Relaxed structures from a DFT study of O on C's site next to Ti on Si's site in SiC (P63mc)

They can include metastable forms and reference structures, such as a clean host or a free molecule. Learned potentials proposed many of the starting structures, and made any amorphous part.

A periodic cell (C199OSi199Ti, charge +2), relaxed in HSE06:
400
Lattice="15.3642 0 0 -7.6821 13.3058 0 0 0 20.1129" pbc="T T T"
Si 9.218 0 -0.002
Si 12.291 0.001 0
Si 10.756 2.661 0
Si 9.219 5.323 -0.002
Si 7.683 7.984 -0.002
Si 6.146 10.645 -0.002
C 0.001 0.002 1.888
C 3.074 0.001 1.885
C 6.146 0 1.885
C 9.219 0.001 1.886
C 12.293 0.003 1.89
C -1.534 2.663 1.89
C 1.538 2.662 1.888
C 4.611 2.662 1.885
C 7.684 2.662 1.885
C 10.758 2.661 1.89
C -3.071 5.323 1.888
C 0.001 5.323 1.888
C 3.075 5.324 1.884
C 6.148 5.323 1.885
C 9.22 5.323 1.886
C -4.608 7.984 1.885
C -1.535 7.984 1.885
C 1.538 7.985 1.885
C 4.611 7.985 1.885
C 7.683 7.985 1.885
C -6.145 10.646 1.885
C -3.072 10.645 1.885
C 0 10.645 1.885
C 3.074 10.646 1.885
C 6.147 10.646 1.886
Si 0.001 1.775 2.51
Si 3.077 1.774 2.507
Si 6.148 1.774 2.51
Si 9.219 1.774 2.511
Si 12.295 1.777 2.515
Si -1.536 4.436 2.51
Si 1.541 4.438 2.504
Si 4.613 4.437 2.508
Si 7.684 4.436 2.511
Si 10.755 4.437 2.511
Si -3.072 7.099 2.509
Si 0.002 7.1 2.507
Si 3.076 7.099 2.508
Si 6.148 7.098 2.51
Si 9.219 7.097 2.511
Si -4.608 9.758 2.51
Si -1.536 9.759 2.51
Si 1.537 9.76 2.51
Si 4.611 9.759 2.511
Si 7.683 9.758 2.511
Si -6.144 12.418 2.509
Si -3.071 12.419 2.51
Si 0.001 12.419 2.511
Si 3.073 12.42 2.511
Si 6.146 12.418 2.511
C 0.004 1.777 4.416
C 3.078 1.774 4.407
C 6.149 1.774 4.404
C 9.221 1.774 4.406
C 12.3 1.78 4.424
C -1.532 4.437 4.416
C 1.542 4.439 4.405
C 4.613 4.437 4.404
C 7.685 4.436 4.405
C 10.757 4.436 4.407
C -3.071 7.098 4.405
C 0.003 7.102 4.407
C 3.076 7.1 4.404
C 6.148 7.098 4.405
C 9.22 7.097 4.405
C -4.608 9.759 4.405
C -1.535 9.759 4.406
C 1.538 9.761 4.404
C 4.611 9.76 4.405
C 7.683 9.759 4.405
C -6.143 12.42 4.405
C -3.072 12.419 4.406
C 0.001 12.42 4.405
C 3.074 12.422 4.406
C 6.147 12.42 4.407
Si 6.148 0 5.023
Si 9.218 0 5.024
Si -1.528 2.666 5.023
Si 1.549 2.663 5
Si 4.618 2.663 5.018
Si 7.685 2.662 5.022
Si 10.752 2.663 5.022
Si -3.077 5.328 5.018
Si 0.007 5.333 5
Si 3.084 5.329 5.015
Si 6.151 5.325 5.022
Si 9.219 5.325 5.024
Si -4.61 7.986 5.022
Si -1.538 7.988 5.021
Si 1.542 7.991 5.018
Si 4.614 7.987 5.022
Si 7.684 7.985 5.023
Si -6.145 10.643 5.022
Si -3.073 10.645 5.023
Si 0.001 10.647 5.023
Si 3.075 10.647 5.022
Si 6.147 10.644 5.024
Si -7.679 13.3 5.018
Si -4.606 13.303 5.021
Si 4.609 13.302 5.022
C 3.073 0.003 6.913
C 6.145 0 6.912
C 9.217 0 6.913
C 12.288 0.001 6.912
C 1.555 2.666 6.92
C 4.617 2.662 6.909
C 7.684 2.66 6.911
C 10.754 2.658 6.912
C -3.072 5.327 6.911
C 0.013 5.337 6.92
C 3.082 5.328 6.91
C 6.151 5.324 6.911
C 9.221 5.322 6.914
C -4.608 7.985 6.911
C -1.534 7.983 6.913
C 1.54 7.991 6.909
C 4.613 7.987 6.911
C 7.684 7.985 6.912
C -6.144 10.645 6.911
C -3.073 10.645 6.913
C 0 10.645 6.912
C 3.073 10.648 6.911
C 6.147 10.647 6.914
C -7.678 13.304 6.911
C -1.514 2.674 6.992
Si 0.048 3.576 7.398
Si 13.826 0.85 7.536
Si 1.539 0.877 7.527
Si 4.614 0.887 7.538
Si 7.681 0.887 7.541
Si 10.748 0.883 7.542
Si 9.213 3.55 7.542
Si 3.103 3.561 7.526
Si 6.154 3.551 7.537
Si 12.258 3.566 7.536
Si -1.544 6.217 7.527
Si 1.562 6.23 7.526
Si 4.623 6.218 7.538
Si 7.685 6.213 7.54
Si 10.749 6.217 7.54
Si -3.075 8.872 7.538
Si 0.002 8.875 7.538
Si 3.08 8.877 7.537
Si 6.15 8.872 7.54
Si 9.219 8.871 7.54
Si -4.609 11.529 7.538
Si -1.537 11.532 7.54
Si 1.535 11.531 7.541
Si 4.607 11.527 7.542
Si 7.685 11.523 7.54
C 13.811 0.798 9.419
C 1.51 0.915 9.425
C 4.604 0.89 9.432
C 7.675 0.886 9.434
C 10.743 0.88 9.435
C 9.201 3.547 9.435
C 3.091 3.565 9.423
C 6.146 3.553 9.431
C 12.205 3.579 9.419
O 0.188 3.657 9.366
C -1.525 6.173 9.425
C 1.56 6.217 9.423
C 4.619 6.215 9.431
C 7.685 6.212 9.433
C 10.751 6.219 9.434
C -3.072 8.864 9.432
C 0 8.865 9.432
C 3.077 8.869 9.431
C 6.149 8.872 9.433
C 9.219 8.871 9.433
C -4.615 11.536 9.432
C -1.54 11.53 9.433
C 1.531 11.526 9.434
C 4.599 11.517 9.435
C 7.688 11.524 9.434
Ti -1.498 2.684 9.962
Si 1.673 2.628 10.082
Si 10.714 2.646 10.069
Si 4.635 2.657 10.06
Si 7.674 2.657 10.06
Si 3.101 5.339 10.065
Si 6.154 5.326 10.058
Si 9.213 5.322 10.059
Si 12.267 5.334 10.074
Si 0.039 5.458 10.082
Si -1.536 7.993 10.06
Si 1.546 8.008 10.06
Si 4.616 7.989 10.058
Si 7.683 7.984 10.058
Si 10.75 7.989 10.061
Si -3.072 10.645 10.057
Si -0.004 10.646 10.058
Si 3.065 10.64 10.06
Si 6.143 10.64 10.059
Si 9.221 10.638 10.061
Si -4.601 13.301 10.06
Si -1.538 13.302 10.057
Si 1.522 13.298 10.059
Si 4.575 13.278 10.069
Si 7.68 13.279 10.074
C 3.066 0.001 11.939
C 6.141 -0.001 11.941
C 1.519 2.674 11.918
C 4.606 2.663 11.94
C 7.676 2.66 11.943
C 10.743 2.658 11.946
C 0.002 5.301 11.918
C 3.077 5.325 11.94
C 6.146 5.323 11.941
C 9.216 5.322 11.942
C 12.285 5.324 11.945
C -1.539 7.978 11.939
C 1.536 7.981 11.94
C 4.61 7.984 11.941
C 7.682 7.984 11.942
C 10.753 7.984 11.943
C -3.076 10.643 11.94
C -0.004 10.641 11.941
C 3.068 10.64 11.943
C 6.144 10.643 11.942
C 9.218 10.643 11.943
C 1.53 13.302 11.943
C 4.6 13.298 11.946
C 7.681 13.3 11.945
C 13.82 2.657 11.96
Si -0.008 1.759 12.575
Si 3.082 1.768 12.574
Si 6.145 1.77 12.577
Si 9.207 1.769 12.579
Si 12.27 1.762 12.574
Si -1.554 4.437 12.575
Si 1.55 4.444 12.578
Si 4.617 4.437 12.577
Si 7.68 4.434 12.575
Si 10.744 4.433 12.578
Si -3.081 7.101 12.579
Si -0.001 7.108 12.574
Si 3.078 7.102 12.577
Si 6.147 7.098 12.575
Si 9.215 7.096 12.575
Si -4.612 9.756 12.576
Si -1.539 9.759 12.574
Si 1.533 9.76 12.577
Si 4.607 9.757 12.575
Si 7.68 9.755 12.575
Si -6.146 12.41 12.579
Si -3.073 12.416 12.574
Si -0.005 12.416 12.575
Si 3.062 12.412 12.579
Si 6.138 12.411 12.578
C 0.001 1.773 14.458
C 3.067 1.777 14.456
C 6.142 1.773 14.463
C 9.214 1.772 14.466
C 12.286 1.771 14.462
C -1.537 4.437 14.458
C 1.535 4.435 14.456
C 4.608 4.436 14.462
C 7.681 4.434 14.464
C 10.753 4.434 14.464
C -3.075 7.096 14.464
C -0.001 7.09 14.456
C 3.072 7.096 14.462
C 6.145 7.096 14.463
C 9.217 7.096 14.464
C -4.611 9.757 14.464
C -1.539 9.755 14.461
C 1.533 9.755 14.463
C 4.607 9.757 14.464
C 7.68 9.757 14.464
C -6.148 12.417 14.464
C -3.076 12.418 14.461
C -0.004 12.417 14.463
C 3.068 12.416 14.466
C 6.143 12.418 14.464
Si 6.143 -0.001 15.088
Si 1.534 2.661 15.088
Si 4.609 2.662 15.086
Si 7.679 2.661 15.089
Si 10.75 2.659 15.089
Si 13.824 2.659 15.083
Si -0.001 5.321 15.088
Si 3.075 5.324 15.087
Si 6.147 5.323 15.088
Si 9.216 5.322 15.088
Si 12.287 5.323 15.088
Si -1.54 7.983 15.086
Si 1.537 7.983 15.086
Si 4.61 7.984 15.088
Si 7.681 7.983 15.088
Si 10.751 7.984 15.089
Si -3.076 10.643 15.087
Si -0.003 10.644 15.088
Si 3.071 10.643 15.089
Si 6.144 10.643 15.088
Si 9.217 10.642 15.089
Si -4.612 13.303 15.086
Si 1.532 13.304 15.09
Si 4.605 13.302 15.089
Si 7.68 13.302 15.088
C -0.001 0.001 16.97
C 3.072 0.001 16.969
C 6.144 0 16.97
C 9.217 -0.001 16.972
C 12.29 0 16.971
C -1.537 2.661 16.966
C 1.535 2.662 16.968
C 4.607 2.661 16.969
C 7.681 2.661 16.972
C 10.754 2.66 16.971
C -3.073 5.321 16.97
C -0.001 5.321 16.968
C 3.071 5.322 16.969
C 6.145 5.322 16.97
C 9.218 5.322 16.971
C -4.61 7.983 16.971
C -1.536 7.982 16.969
C 1.535 7.982 16.969
C 4.608 7.983 16.97
C 7.681 7.983 16.971
C -6.147 10.645 16.971
C -3.074 10.645 16.97
C -0.001 10.644 16.97
C 3.072 10.644 16.972
C 6.145 10.645 16.971
Si 1.535 0.887 17.599
Si 4.609 0.887 17.599
Si 7.681 0.887 17.601
Si 10.753 0.886 17.601
Si 13.826 0.887 17.6
Si -0.002 3.547 17.599
Si 3.073 3.548 17.6
Si 6.145 3.548 17.6
Si 9.217 3.548 17.601
Si 12.29 3.547 17.6
Si -1.538 6.209 17.599
Si 1.536 6.21 17.6
Si 4.61 6.21 17.599
Si 7.682 6.21 17.6
Si 10.754 6.209 17.6
Si -3.074 8.871 17.599
Si -0.001 8.871 17.599
Si 3.072 8.87 17.6
Si 6.145 8.871 17.6
Si 9.218 8.87 17.601
Si -4.61 11.531 17.599
Si -1.537 11.532 17.6
Si 1.535 11.531 17.601
Si 4.608 11.531 17.601
Si 7.681 11.531 17.6
C 1.536 0.888 19.491
C 4.609 0.888 19.49
C 7.682 0.887 19.491
C 10.755 0.887 19.493
C 13.828 0.888 19.492
C 0 3.548 19.491
C 3.073 3.549 19.491
C 6.146 3.548 19.491
C 9.22 3.548 19.493
C 12.292 3.548 19.492
C -1.536 6.209 19.491
C 1.536 6.209 19.491
C 4.61 6.21 19.49
C 7.683 6.21 19.491
C 10.756 6.209 19.492
C -3.072 8.871 19.49
C 0 8.871 19.49
C 3.073 8.871 19.491
C 6.146 8.871 19.491
C 9.219 8.871 19.491
C -4.609 11.533 19.49
C -1.536 11.532 19.491
C 1.536 11.532 19.491
C 4.609 11.533 19.493
C 7.682 11.533 19.492
Si 0 0.001 20.111
Si 3.074 0 20.11
Si 6.146 0 20.11
Si -1.536 2.661 20.111
Si 1.537 2.661 20.11
Si 4.61 2.661 20.11
Si 7.682 2.661 20.111
Si -3.072 5.322 20.111
Si 0 5.323 20.11
Si 3.074 5.323 20.109
Si 6.147 5.323 20.11
Si -4.609 7.984 20.11
Si -1.536 7.985 20.11
Si 1.537 7.985 20.11
Si 4.61 7.984 20.11
Si -6.145 10.645 20.11
Si -3.072 10.645 20.11
Si 0 10.645 20.11
Si 3.073 10.645 20.111

A periodic cell (C199OSi199Ti, charge +1, net moment 1 μB), relaxed in HSE06:
400
Lattice="15.3642 0 0 -7.6821 13.3058 0 0 0 20.1129" pbc="T T T"
Si 0 0.001 -0.001
Si 12.291 0.002 0
Si -1.537 2.661 -0.001
Si 1.536 2.661 -0.002
Si 10.756 2.66 0
Si -3.072 5.322 -0.001
Si -0.001 5.322 -0.002
Si 9.219 5.322 -0.001
Si 7.682 7.984 -0.002
Si 6.146 10.645 -0.001
C 0.001 0.003 1.889
C 3.074 0.001 1.885
C 6.146 0 1.885
C 9.219 0 1.884
C 12.293 0.003 1.891
C -1.535 2.662 1.891
C 1.536 2.662 1.89
C 4.61 2.662 1.885
C 7.683 2.662 1.885
C 10.758 2.661 1.891
C -3.07 5.322 1.889
C 0 5.322 1.89
C 3.075 5.324 1.885
C 6.147 5.323 1.885
C 9.22 5.323 1.885
C -4.608 7.984 1.884
C -1.535 7.985 1.885
C 1.537 7.984 1.885
C 4.611 7.985 1.885
C 7.683 7.984 1.885
C -6.145 10.645 1.884
C -3.072 10.645 1.884
C 0.001 10.645 1.885
C 3.074 10.645 1.885
C 6.147 10.646 1.885
Si -0.001 1.776 2.516
Si 3.076 1.774 2.509
Si 6.148 1.774 2.51
Si 9.219 1.774 2.511
Si 12.296 1.777 2.52
Si -1.536 4.434 2.516
Si 1.54 4.437 2.508
Si 4.612 4.436 2.51
Si 7.684 4.436 2.512
Si 10.755 4.436 2.513
Si -3.072 7.099 2.51
Si 0.001 7.099 2.509
Si 3.075 7.099 2.51
Si 6.148 7.098 2.512
Si 9.219 7.097 2.512
Si -4.608 9.758 2.51
Si -1.536 9.759 2.511
Si 1.537 9.76 2.51
Si 4.611 9.759 2.512
Si 7.683 9.758 2.512
Si -6.143 12.418 2.51
Si -3.071 12.419 2.511
Si 0.001 12.419 2.512
Si 3.072 12.42 2.511
Si 6.146 12.418 2.513
C 0.001 1.778 4.422
C 3.077 1.774 4.407
C 6.148 1.774 4.404
C 9.22 1.773 4.403
C 12.301 1.78 4.427
C -1.533 4.434 4.422
C 1.541 4.438 4.406
C 4.613 4.436 4.404
C 7.685 4.436 4.405
C 10.756 4.437 4.406
C -3.071 7.1 4.402
C 0.002 7.1 4.407
C 3.075 7.099 4.404
C 6.148 7.098 4.405
C 9.22 7.097 4.405
C -4.607 9.759 4.403
C -1.535 9.759 4.405
C 1.537 9.76 4.404
C 4.611 9.76 4.405
C 7.684 9.759 4.405
C -6.142 12.419 4.402
C -3.071 12.42 4.405
C 0.001 12.419 4.405
C 3.073 12.42 4.403
C 6.147 12.419 4.406
Si 6.148 0 5.024
Si 9.219 0 5.026
Si -1.531 2.665 5.047
Si 1.546 2.663 5.008
Si 4.617 2.662 5.02
Si 7.684 2.661 5.024
Si 10.75 2.663 5.025
Si -3.077 5.331 5.02
Si 0.006 5.33 5.008
Si 3.082 5.328 5.019
Si 6.151 5.325 5.024
Si 9.22 5.324 5.027
Si -4.609 7.986 5.023
Si -1.538 7.987 5.023
Si 1.541 7.99 5.02
Si 4.614 7.987 5.024
Si 7.684 7.985 5.026
Si -6.143 10.643 5.023
Si -3.072 10.645 5.024
Si 0.001 10.647 5.024
Si 3.074 10.647 5.024
Si 6.148 10.645 5.027
Si -7.677 13.298 5.02
Si -4.607 13.303 5.023
Si 4.608 13.301 5.025
C 3.074 0.002 6.913
C 6.146 0 6.912
C 9.218 0 6.913
C 1.555 2.666 6.92
C 4.617 2.661 6.909
C 7.683 2.66 6.91
C 10.749 2.658 6.905
C -3.075 5.336 6.902
C 0.013 5.336 6.92
C 3.082 5.328 6.911
C 6.15 5.324 6.912
C 9.221 5.323 6.915
C -4.608 7.988 6.909
C -1.534 7.983 6.913
C 1.54 7.991 6.909
C 4.613 7.987 6.912
C 7.685 7.985 6.913
C -6.142 10.644 6.909
C -3.072 10.646 6.913
C 0 10.645 6.912
C 3.072 10.646 6.91
C 6.147 10.647 6.915
C -7.671 13.298 6.902
C 4.603 13.302 6.905
C -1.516 2.673 7.019
Si 0.053 3.579 7.434
Si 1.536 0.877 7.53
Si 4.614 0.886 7.539
Si 7.683 0.887 7.542
Si 10.754 0.886 7.544
Si 9.213 3.548 7.546
Si 3.102 3.558 7.53
Si 6.153 3.55 7.539
Si -1.545 6.214 7.53
Si 1.56 6.23 7.53
Si 4.622 6.217 7.539
Si 7.686 6.212 7.543
Si 10.75 6.22 7.544
Si -3.075 8.872 7.539
Si 0.001 8.875 7.539
Si 3.078 8.876 7.539
Si 6.15 8.872 7.543
Si 9.22 8.872 7.542
Si -4.609 11.529 7.539
Si -1.536 11.532 7.541
Si 1.537 11.532 7.542
Si 4.606 11.527 7.546
Si 7.689 11.522 7.544
Si 13.83 0.827 7.551
Si 12.241 3.58 7.551
O 0.248 3.692 9.335
C 13.828 0.709 9.395
C 1.508 0.917 9.426
C 4.605 0.889 9.433
C 7.676 0.886 9.434
C 10.751 0.885 9.434
C 9.186 3.548 9.436
C 3.094 3.563 9.425
C 6.142 3.552 9.431
C 12.138 3.638 9.395
C -1.525 6.17 9.426
C 1.559 6.221 9.425
C 4.618 6.214 9.432
C 7.682 6.213 9.434
C 10.741 6.24 9.435
C -3.07 8.865 9.433
C 0 8.866 9.433
C 3.074 8.865 9.431
C 6.148 8.869 9.434
C 9.22 8.871 9.433
C -4.613 11.537 9.433
C -1.538 11.531 9.433
C 1.532 11.528 9.434
C 4.592 11.504 9.436
C 7.701 11.505 9.435
Ti -1.534 2.662 9.847
Si 3.076 0 10.059
Si 1.654 2.641 10.076
Si 4.631 2.658 10.06
Si 7.67 2.659 10.06
Si 10.72 2.663 10.063
Si 3.099 5.337 10.064
Si 6.152 5.325 10.058
Si 9.214 5.324 10.057
Si 12.251 5.338 10.071
Si 0.041 5.434 10.076
Si -1.535 7.986 10.059
Si 1.545 8.004 10.06
Si 4.615 7.988 10.058
Si 7.684 7.985 10.057
Si 10.747 7.994 10.062
Si -3.071 10.646 10.058
Si -0.003 10.646 10.057
Si 3.065 10.636 10.06
Si 6.144 10.64 10.057
Si 9.224 10.633 10.062
Si -1.536 13.303 10.057
Si 1.532 13.303 10.058
Si 4.593 13.274 10.063
Si 7.676 13.263 10.071
C 3.067 0.002 11.939
C 6.142 -0.001 11.941
C 1.519 2.676 11.916
C 4.606 2.662 11.941
C 7.676 2.659 11.944
C 10.745 2.659 11.944
C -3.077 5.326 11.947
C 0.005 5.3 11.916
C 3.077 5.325 11.941
C 6.147 5.323 11.941
C 9.217 5.323 11.942
C -4.61 7.986 11.945
C -1.538 7.977 11.939
C 1.536 7.981 11.941
C 4.61 7.984 11.941
C 7.683 7.984 11.942
C -6.144 10.643 11.945
C -3.075 10.643 11.941
C -0.003 10.642 11.941
C 3.068 10.64 11.944
C 6.145 10.644 11.942
C -7.681 13.301 11.947
C 1.532 13.303 11.943
C 4.603 13.298 11.944
C 13.82 2.656 11.977
Si -0.03 1.777 12.564
Si 3.075 1.771 12.57
Si 6.146 1.771 12.576
Si 9.215 1.772 12.575
Si 12.295 1.776 12.565
Si -1.549 4.408 12.564
Si 1.546 4.441 12.574
Si 4.616 4.437 12.575
Si 7.683 4.434 12.573
Si 10.751 4.431 12.574
Si -3.079 7.095 12.578
Si -0.002 7.1 12.57
Si 3.077 7.101 12.575
Si 6.148 7.098 12.573
Si 9.218 7.096 12.574
Si -4.611 9.757 12.577
Si -1.538 9.758 12.572
Si 1.534 9.759 12.576
Si 4.608 9.759 12.573
Si 7.681 9.757 12.574
Si -6.15 12.414 12.578
Si -3.074 12.417 12.572
Si -0.002 12.418 12.573
Si 3.069 12.416 12.575
Si 6.14 12.417 12.574
C 0.005 1.77 14.461
C 3.067 1.777 14.455
C 6.142 1.773 14.464
C 9.213 1.772 14.465
C 12.281 1.768 14.467
C -1.537 4.442 14.461
C 1.534 4.434 14.457
C 4.608 4.436 14.462
C 7.681 4.435 14.464
C 10.754 4.434 14.465
C -3.075 7.097 14.465
C -0.001 7.09 14.455
C 3.073 7.096 14.462
C 6.145 7.096 14.463
C 9.218 7.096 14.464
C -4.61 9.757 14.466
C -1.538 9.755 14.462
C 1.534 9.755 14.464
C 4.608 9.757 14.464
C 7.681 9.757 14.464
C -6.146 12.417 14.465
C -3.076 12.419 14.462
C -0.003 12.417 14.463
C 3.068 12.416 14.465
C 6.143 12.419 14.465
Si -0.001 -0.001 15.085
Si 6.144 -0.001 15.086
Si 9.216 -0.001 15.086
Si 12.287 0 15.087
Si 1.531 2.658 15.086
Si 4.607 2.662 15.084
Si 7.681 2.66 15.086
Si 10.753 2.657 15.087
Si 13.823 2.659 15.074
Si -3.074 5.322 15.085
Si -0.005 5.319 15.086
Si 3.073 5.322 15.085
Si 6.147 5.323 15.086
Si 9.218 5.321 15.086
Si -1.539 7.982 15.084
Si 1.536 7.982 15.084
Si 4.61 7.984 15.086
Si 7.682 7.983 15.086
Si 10.753 7.983 15.087
Si -3.075 10.644 15.086
Si -0.002 10.644 15.086
Si 3.071 10.644 15.086
Si 6.145 10.645 15.086
Si 9.217 10.643 15.087
Si -4.612 13.304 15.084
C -0.001 0 16.971
C 3.072 0.002 16.969
C 6.144 0 16.97
C 9.217 -0.001 16.972
C -1.537 2.661 16.966
C 1.536 2.662 16.97
C 4.607 2.661 16.969
C 7.681 2.661 16.971
C 10.753 2.661 16.973
C -3.074 5.322 16.971
C 0 5.321 16.97
C 3.071 5.322 16.969
C 6.145 5.322 16.97
C 9.218 5.322 16.972
C -4.61 7.983 16.972
C -1.536 7.982 16.969
C 1.535 7.982 16.969
C 4.609 7.983 16.97
C 7.681 7.983 16.971
C -6.147 10.645 16.972
C -3.073 10.645 16.97
C -0.001 10.644 16.97
C 3.072 10.644 16.971
C 6.145 10.644 16.972
C 4.608 13.304 16.973
Si 1.535 0.887 17.599
Si 4.609 0.887 17.598
Si 7.681 0.887 17.599
Si 10.754 0.887 17.6
Si 13.826 0.887 17.598
Si -0.003 3.547 17.598
Si 3.071 3.548 17.599
Si 6.145 3.548 17.598
Si 9.218 3.548 17.601
Si 12.291 3.547 17.598
Si -1.538 6.208 17.599
Si 1.535 6.209 17.599
Si 4.609 6.209 17.598
Si 7.682 6.209 17.599
Si 10.755 6.208 17.6
Si -3.073 8.87 17.598
Si 0 8.87 17.598
Si 3.072 8.87 17.598
Si 6.145 8.871 17.599
Si 9.218 8.87 17.6
Si -4.61 11.532 17.598
Si -1.537 11.532 17.599
Si 1.536 11.531 17.599
Si 4.608 11.532 17.601
Si 7.681 11.532 17.6
C 1.536 0.888 19.491
C 4.609 0.888 19.49
C 7.682 0.887 19.491
C 10.755 0.887 19.493
C 13.828 0.888 19.493
C 0 3.548 19.492
C 3.072 3.548 19.492
C 6.145 3.548 19.49
C 9.219 3.548 19.493
C 12.292 3.548 19.493
C -1.536 6.209 19.491
C 1.536 6.209 19.492
C 4.609 6.21 19.49
C 7.682 6.21 19.491
C 10.756 6.209 19.493
C -3.072 8.871 19.49
C 0 8.871 19.49
C 3.073 8.87 19.49
C 6.146 8.871 19.491
C 9.219 8.871 19.491
C -4.609 11.532 19.49
C -1.536 11.532 19.49
C 1.536 11.532 19.491
C 4.609 11.533 19.493
C 7.682 11.533 19.493
Si 3.074 0 20.11
Si 6.146 0 20.11
Si 9.218 0 20.111
Si 4.61 2.661 20.11
Si 7.682 2.661 20.111
Si 3.074 5.323 20.11
Si 6.146 5.323 20.11
Si -4.609 7.984 20.11
Si -1.536 7.984 20.109
Si 1.537 7.984 20.11
Si 4.61 7.984 20.11
Si -6.146 10.645 20.11
Si -3.072 10.645 20.11
Si 0 10.645 20.11
Si 3.073 10.645 20.111
